Calculated properties

Q: What does RPBE give for an As dangling bond (backed by three Ga) near the interface of HfO2 on GaAs(110) (1.2 Å into the GaAs from interface 2, the lower (110) face of GaAs against HfO2, total charge 0, reaction: among the atoms of As• + HCl, a step that breaks As-H, Hf-Cl and Hf-Cl and forms As-Cl, Hf-H and Hf-H) (remark: one path at one site in one model; a more direct path may be much lower; not checked against measurements)?
A: The energy of the transition state relative to the neutral dangling bond alone and HCl in the gas is 2.53 eV.